First-principles data

WN (Pm-3m), -2% biaxial strain in the (001) plane
functional: DFT-PBEsol
ρ<sub>0λ</sub> along c: 10.45 10⁻¹⁶ Ω m²
strain energy per atom: 28.84 meV/atom
mean biaxial stress (tension positive): -21.35 GPa